Computed values

Formula; Space group; Functional; Remark; ΔE_mix vs. P4/mmm Ba2CoNaN and P4/mmm Ca2CoNaN [meV per atom]
Ba3CaCo2Na2N2; Fmmm; AM05; doubtful: it includes the strain energy of another functional's geometry; 28.19